We ran PET-MAD-S 1.6 (machine-learned potential) on a silicon atom occupying a gallium lattice site (Si_Ga) (5-fold site) in ScPdGa4 [No. 11] (1 in 16) and found that its substitution energy is 0.27 eV.
When a cobalt atom occupying a nickel lattice site (Co_Ni) in TiTaNiAu [No. 99] (1 in 8) is calculated with MACE-MPA-0 (machine-learned potential), the substitution energy is 0.30 eV.
When a cobalt atom occupying an iron lattice site (Co_Fe) in VFeIrPt [No. 47] (1 in 8) is calculated with MACE-MPA-0 (machine-learned potential), the substitution energy is 0.11 eV.
When a magnesium atom occupying a silicon lattice site (Mg_Si) in pyrite-type SiN2 (1 in 16) is calculated with SOGGA, the substitution energy is 4.78 eV.
When C substituting for N in U2N2Te [I4/mmm] (1 in 10) is calculated with HSE (remark: doubtful: it includes the strain energy of another functional's geometry), the substitution energy is 2.81 eV.
When a cadmium atom occupying an indium lattice site (Cd_In) in InAu2Sb [No. 6] (1 in 8) is calculated with r²SCAN, the substitution energy is 0.17 eV.
When a chlorine atom occupying a bromine lattice site (Cl_Br) (site 3 of 5) in Li4CuBr5 [No. 160] (1 in 15) is calculated with BLYP (remark: doubtful: it includes the strain energy of another functional's geometry), the substitution energy is -0.29 eV.
We ran r2SCAN+D3(BJ)-ATM+SOC on a tantalum atom occupying a niobium lattice site (Ta_Nb) (site 1 of 3) in ordered NbS0.5Se1.5 [No. 187] (1 in 12) (remark: doubtful: it includes the strain energy of another functional's geometry) and found that its substitution energy is 0.04 eV.
When a tantalum atom occupying a lead lattice site (Ta_Pb) in lead(IV) oxide (PbO2) [No. 62] (1 in 8) is calculated with r²SCAN (remark: doubtful), the substitution energy is -7.66 eV.
When a phosphorus atom occupying a nitrogen lattice site (P_N) (next to 3 Ta and 3 Ti) in Ti2TaW2N5 [No. 156] (1 in 20) is calculated with HSE, the substitution energy is 3.33 eV.
When a germanium atom occupying a tin lattice site (Ge_Sn) in AuAgSn4 [No. 12] (1 in 16) is calculated with r2SCAN+rVV10, the substitution energy is 0.44 eV.
We ran r2SCAN+rVV10 on Pb substituting for Si in BaCuSi2P3 [P21/m] (1 in 8) and found that its substitution energy is 1.68 eV.
We ran r²SCAN on a tellurium atom occupying an antimony lattice site (Te_Sb) (site 2 of 2) in a sheet of InSbSe (1 in 12) (remark: doubtful) and found that its substitution energy is 0.71 eV.
When a zinc atom occupying a zirconium lattice site (Zn_Zr) in Co2ZrSi2 [No. 139] (1 in 5) is calculated with AM05 (remark: doubtful: it includes the strain energy of another functional's geometry), the substitution energy is 3.82 eV.
We ran MACE-MPA-0 (machine-learned potential) on a selenium atom occupying an oxygen lattice site (Se_O) (4-fold site) in lead tetroxide (Pb3O4) [No. 55] (1 in 16) and found that its substitution energy is 2.24 eV.
We ran GGA-PBEsol on a zinc atom occupying a tin lattice site (Zn_Sn) in TiRhCoSn [No. 216] (1 in 8) (remark: not the ground state) and found that its substitution energy is -0.02 eV.
We ran SOGGA on a copper atom occupying a manganese lattice site (Cu_Mn) (next to 3 Br and 3 Cl) in Mn2Cl2BrI [No. 8] (1 in 8) (remark: doubtful: it includes the strain energy of another functional's geometry) and found that its substitution energy is 1.39 eV.
We ran MACE-MPA-0 (machine-learned potential) on P substituting for O (5-fold site) in BaAl2O4 [P6322] (1 in 24) and found that its substitution energy is 6.36 eV.
When a manganese atom occupying a magnesium lattice site (Mn_Mg) in Mg3Pd2Ag3 [No. 189] (1 in 9) is calculated with SevenNet-l3i5 (machine-learned potential), the substitution energy is 1.18 eV.
We ran HSE on a tantalum atom occupying a silver lattice site (Ta_Ag) in Ti2Ag [No. 139] (1 in 9) and found that its substitution energy is 1.15 eV.
When a rhenium atom occupying a tantalum lattice site (Re_Ta) in trirutile magnesium ditantalate (1 in 8) is calculated with PET-OMat-S (machine-learned potential), the substitution energy is 5.60 eV.
We ran r2SCAN+D4 on a calcium atom occupying a magnesium lattice site (Ca_Mg) in SrMg2H6 [No. 162] (1 in 6) (remark: doubtful: it includes the strain energy of another functional's geometry) and found that its substitution energy is -0.21 eV.
When a cadmium atom occupying a titanium lattice site (Cd_Ti) (7-fold site) in Ti5Se4 [No. 87] (1 in 15) is calculated with r2SCAN-L (remark: doubtful: it includes the strain energy of another functional's geometry), the substitution energy is 2.31 eV.
When a silicon atom occupying a gallium lattice site (Si_Ga) (site 6 of 7) in Ga7P6As [No. 160] (1 in 21) is calculated with r²SCAN, the substitution energy is 1.84 eV.